Simulation summary

CrB-type calcium monosilicide in Cmcm, No. 63 (at 6 GPa) was studied in PBEsol, where its longest Ca bond length in the first coordination shell equals 3.771 Å and its ΔV/V_0 equals -8.453 %.